Computed values

According to HSE06, Fr2NaBi (space group P63/mmc) has a calculated direct gap Eg^dir of 0.29 eV and a calculated Eg (with SOC) of 0.00 eV.
At the HSE06 level, C16H38Cl2CuN6O8 (space group P-1, #2) shows a calculated direct gap Eg^dir of 4.16 eV.
According to HSE06, La2ScVO6 (space group P21/c) has a calculated direct gap Eg^dir of 2.96 eV.
According to HSE06, Sr2LaIrO6 (space group C2/m) has a calculated direct gap Eg^dir of 1.44 eV.
At the HSE06 level, K2FeNpO6 (space group Fm-3m, #225) shows a calculated direct gap Eg^dir of 2.43 eV and a calculated Eg (with SOC) of 2.26 eV.
At the HSE06 level, TlMnPuSe3 (space group Cmcm, #63) shows a calculated direct gap Eg^dir of 2.50 eV.
According to r2SCAN+U, NaBiNiO4 (space group Imma, #74) has a calculated direct gap Eg^dir of 0.76 eV and a calculated Eg (with SOC) of 0.78 eV.
According to HSE06, RbPdInF6 (space group C2) has a calculated direct gap Eg^dir of 3.63 eV and a calculated Eg (with SOC) of 3.56 eV.
At the HSE06 level, FrTlCl3 (space group R-3, #148) shows a calculated direct gap Eg^dir of 2.24 eV, a calculated Eg (with SOC) of 1.57 eV and a calculated direct gap Eg,dir with spin-orbit coupling included of 2.23 eV.
According to HSE06, LiMn(HPO4)2 (space group P21212, #18) has a calculated direct gap Eg^dir of 3.20 eV.
According to HSE06, BaCrOsO6 (space group P312) has a calculated direct gap Eg^dir of 1.31 eV.
At the HSE06 level, YScUO6 (space group P-31c) shows a calculated direct gap Eg^dir of 3.92 eV, a calculated Eg (with SOC) of 3.69 eV and a calculated direct gap Eg,dir with spin-orbit coupling included of 3.71 eV.
At the HSE06 level, C6H8ClCuN2 (space group C2/c, #15) shows a calculated direct gap Eg^dir of 2.56 eV and a calculated Eg (with SOC) of 2.55 eV.
At the HSE06 level, Rb6BaCl8 (space group Fm-3m) shows a calculated direct gap Eg^dir of 6.46 eV and a calculated Eg (with SOC) of 6.42 eV.
At the HSE06 level, Ca3Cd3PdO8 (space group R-3m, #166) shows a calculated direct gap Eg^dir of 3.59 eV and a calculated Eg (with SOC) of 3.08 eV.
According to HSE06, sodium triniobate (NaNb3O8) (space group Ibam, #72) has a calculated direct gap Eg^dir of 3.85 eV and a calculated Eg (with SOC) of 3.79 eV.